DFT results

monoclinic ZrO2 (space group P21/c), Nb on Zr's site next to Y on Zr's site, charge +1, spin 1/2, about C1 symmetry, nucleus: Zr with 7 O at 2.03 to 2.34 Å, 2.17 Å from the atom with the most spin / PBEsol on HSE06 geometries (remark: the isotropic part is numerically unsure by about 3 MHz; the isotropic part lacks core polarization) / isotropic ⁹¹Zr hyperfine coupling a: 6.96 MHz